* Ni on the Al sublattice at the Σ5 (210)[001] symmetric tilt GB of Cu3Au-type Al3Sc, replacing aluminum 1.3 Å from the grain-boundary plane, one solute atom for every 1.12 nm²: r2SCAN (remark: not checked against measurements) segregation energy from a substitutional site in bulk Al3Sc (negative if bound) -0.66 eV
* substitutional S on the Al site at the Al3Sc(111)/Ru(0001) coincidence interface, in place of aluminum at 1.4 Å from the interface, solute coverage of one atom per 0.87 nm², 3 surface cells matched to 13, twisted by 16.1°, ruthenium under 2.7% and 2.7% strain: r2SCAN (remark: not checked against measurements; an idealized interface, with no sites tried inside the Ru; the two sides sheared, so it depends on the coverage) segregation energy from a substitutional site in bulk Al3Sc (negative if bound) -0.90 eV
* P occupying Al sites at the coincidence-lattice interface of Al3Sc(111) against N-terminated TiN(111), substitutional at the most loosely packed Al site, 0.87 nm² per solute, 1:4 supercell matching, rotation 0°, in-plane strain in TiN of -3.4% and -3.4%: r2SCAN (remark: not checked against measurements; an idealized interface, with no sites tried inside the TiN) segregation energy from a substitutional site in bulk Al3Sc (negative if bound) -0.34 eV
* Al_Sc at the Al3Sc(111)/α-quartz SiO2(0001) coincidence interface with O-terminated SiO2, substituting on the most compressed Sc site, one antisite atom per 0.87 nm², matched at 3:4 surface cells, rotated by 30°, SiO2 strained by 1.7% and 1.7%: r2SCAN (remark: not checked against measurements; an idealized interface, with no sites tried inside the SiO2; the partner has distorted; a lower structure may exist; the antisite atom relaxes over 1 Å off that site) segregation energy from a substitutional site in bulk Al3Sc (negative if bound) -1.11 eV
* Si substituting for Sc at the coincidence interface of Al3Sc(111) with N-terminated WC-type TaN(0001), one solute atom per 0.87 nm², matched at 1:4 surface cells, rotated by 0°, TaN strained by -1.6% and -1.6%: PBEsol (remark: not checked against measurements; an idealized interface, with no sites tried inside the TaN) segregation energy from a substitutional site in bulk Al3Sc (negative if bound) (most stable site) -0.65 eV
* S substituting for Al at the coincidence interface of Al3Sc(111) with Si-terminated 3C-SiC(111), one impurity atom per 1.16 nm², near-coincidence match of 4:13 surface cells, in-plane rotation 13.9°, misfit accommodated by straining SiC 4.1% and 4.1%: r2SCAN (remark: not checked against measurements; an idealized interface, with no sites tried inside the SiC) segregation energy from a substitutional site in bulk Al3Sc (negative if bound) (most stable site) -1.84 eV
* Si substituting for Al at the coincidence interface of Al3Sc(111) with Ti(0001), substituting for Al 1.2 Å from the interface plane, one solute atom per 0.87 nm², matched at 1:4 surface cells, rotated by 0°, Ti strained by -1.6% and -1.6%: r2SCAN (remark: not checked against measurements; an idealized interface, with no sites tried inside the Ti; a lower structure may exist; a lower, rearranged form isn't counted) segregation energy from a substitutional site in bulk Al3Sc (negative if bound) -0.49 eV